Simulation summary

compound & case & method & remark & result \\
\hline
reaction N2O(g) → NO(g) + N(g) & parent molecule: nitrous oxide & r²SCAN-D4//ωB97X-D3(BJ) & not checked against measurements & bond dissociation energy at 0 K 5.13 eV \\
Si–O bond-breaking reaction of the SiO2 model cluster Si(OSiH3)(OH)2-OSiH3 with HF and H3PO4 in water & 3 extra explicit H2O, [preassociated etchant] = 1 M, associative mechanism & LC-ωPBE-D3(BJ)/SMD//B3LYP-D4 & this method missed its lab check & Gibbs energy of the reactant complex relative to the separated reactants (25 °C) 27.2 kJ/mol; Gibbs energy of the first transition state relative to the separated reactants (Si-F forms and H transfer, 25 °C) 63.0 kJ/mol; Gibbs energy of the first intermediate relative to the separated reactants (adduct, 25 °C) 47.4 kJ/mol; Gibbs energy of the second intermediate relative to the separated reactants (adduct, 25 °C) 42.6 kJ/mol; Gibbs energy of the third transition state relative to the separated reactants (Si-O breaks, 25 °C) 50.7 kJ/mol; Gibbs energy of the product complex relative to the separated reactants (25 °C) 29.6 kJ/mol \\